First-principles data

Formula, Symmetry, Case, Theory, Remark, Result
an extra Ni atom in porous organosilicate glass (SiCOH) with two methyl groups to three Si, -, "charge -1, mean over cells' lowest sites", DFT (r2SCAN), the glass is a bond-switching model, Bader charge of Ni 0.20 e; net spin moment 1 μB
ZnO, -, "Ag-Na pair (Ag(Zn)–Na(Zn)), charge -1, spin 1/2, about Cs symmetry, nucleus: O with 4 Zn at 1.96 to 1.98 Å, 4.9 Å from the atom with the most spin, mean of 2 alike", r2SCAN on HSE06 geometries, sensitive to the k-mesh, quadrupole coupling eQVzz/h of ¹⁷O 0.46 MHz; net spin on the atom (in its Voronoi cell) 0.009 electrons
ferroelectric orthorhombic HfO2, -, "C-Si pair (C(O)–Si(Hf)), charge +1, spin 1/2, on the O site with 4 Hf at a mean 2.18 Å, about C1 symmetry, nucleus: Hf with 6 O at 1.99 to 2.28 Å and 1 C at 2.35 Å, 2.35 Å from the atom with the most spin", DD-PBE0 on HSE06 geometries, the electron may be partly the host's own; the isotropic part lacks core polarization, isotropic ¹⁷⁷Hf hyperfine coupling a -9.55 MHz; axial ¹⁷⁷Hf hyperfine coupling b (A∥ = a + 2b) -0.74 MHz
"Ge(100)-(2×1), with one SH and one H on each dimer, and every SH on the same side of the row", -, "band of the bend of GeH bonded to three Ge (8 modes per cell) at the reacting site before the step S-H* + HfCl4 → S-HfCl3* + HCl, 1.3 nm² cell", r2SCAN+rVV10, -, harmonic wavenumber (intensity-weighted mean) 548 cm-1; harmonic wavenumber with D in place of H 391 cm-1
"3C-SiC:B (F-43m, 1.56% of Si sites, [B] = 7.6×10²⁰ cm⁻³)", -, "periodic neutral impurities, r2SCAN lattice of the undoped host, spin-orbit coupling neglected", DFT (r2SCAN), not checked against measurements, shift of the valence band edge on doping (aligned at the host's cores) 0.098 eV; spectral weight kept by the valence band edge 94 %; share of the valence band edge on B 1.2 %; shift of the conduction band edge on doping (aligned at the host's cores) 0.065 eV; spectral weight kept by the conduction band edge 100 %; share of the conduction band edge on B 0.2 %
α-cristobalite SiO2(101) with 4.9 single silanols per nm², -, "reaction O-Si(SiCl3)Cl2* + tBuOH → O-Si(SiCl3)Cl(OtBu)* + HCl (co-reactant's ligand exchange; following O-H* + Si2Cl6 → O-Si(SiCl3)Cl2* + HCl; the grafted Si is bonded to one O of the surface; SiCl3 = trichlorosilyl), 1.63 nm² cell", HSE06-D3(BJ)//r2SCAN+rVV10, -, "calculated gap of the thin slab with its surface states (before the step) 6.80 eV; highest occupied level of the slab (before the step, relative to vacuum) -8.32 eV; lowest unoccupied level of the slab (before the step, relative to vacuum) -1.52 eV; calculated gap of the thin slab with its surface states (after the step, with any gaseous product gone) 6.68 eV; highest occupied level of the slab (after the step, with any gaseous product gone, relative to vacuum) -7.89 eV; lowest unoccupied level of the slab (after the step, with any gaseous product gone, relative to vacuum) -1.21 eV"
gas-phase conversion of GeH2(NH2)2 to GeH(NH2)3 via protonolysis by NH3 with release of H2, -, -, CCSD(T)//ωB97X-D3(BJ), -, reaction enthalpy at 298 K -16.7 kJ/mol
amorphous indium-zinc oxide (1:2 In:Zn), -, "In atom (bonded to 5 O; 3.72 Å from the defect) at an O vacancy holding one H (charge -1; as H on metal; the missing O was bonded to 3 In and 1 Zn; nearest metals In at 2.2 Å, In at 2.2 Å, Zn at 2.3 Å, In at 2.3 Å and In at 3.1 Å)", HSE06 on r2SCAN geometries, "such values missed their lab check, which had only other elements; a learned potential made the glass; it may ionize in a larger cell; metals trap two of the electrons, and in HSE06 such forms are almost never as stable as charge +1", quadrupole coupling C_Q of ¹¹⁵In 198 MHz
amorphous oxide with a metal composition of In:Ga:Zn = 3:1:1, -, "O atom (bonded to 1 In and 2 Ga; 3.28 Å from the defect) at an O vacancy holding one H (charge -1; as H on metal; the missing O was bonded to 2 In, 1 Ga and 1 Zn; nearest metals Zn at 2.0 Å, Ga at 2.1 Å, In at 2.3 Å, In at 2.5 Å and In at 3.2 Å)", LAK on r2SCAN geometries, "such values missed their lab check; a learned potential made the glass; it may ionize in a larger cell; metals trap two of the electrons, and in HSE06 such forms are almost never as stable as charge +1", quadrupole coupling C_Q of ¹⁷O 4.88 MHz
MgZnO2, Pmc21, "Co at an interstitial site (Co(i)), ordered alloy, at the chemical-potential limit that minimizes the defect formation energy, μ_Co = 0 eV referenced to the element", r2SCAN with HSE06 band edges, a lower state may be missing; an unsure finite-size correction; not checked against measurements, formation energy with Fermi level at valence band top (charge +3) -2.15 eV; formation energy with Fermi level at valence band top (charge +2) -1.84 eV; formation energy with Fermi level in mid gap 2.03 eV
Ga/Gd co-doped rocksalt AlN with 4.17% Ga and 4.17% Gd on the cation sites, -, "zero pressure, one Al44Ga2Gd2N48 SQS", DFT (r2SCAN), the same calculation in r2SCAN+rVV10 missed its lab check, energy relative to the wurtzite phase 423.8 meV per formula unit
GaN, -, "B-on-Ga substitution (B(Ga)), defect charge +1, point group C3v", DFT (r2SCAN), -, mean distance from B to 3 N neighbours (for the defect's B) 1.533 Å; net spin moment 1 μB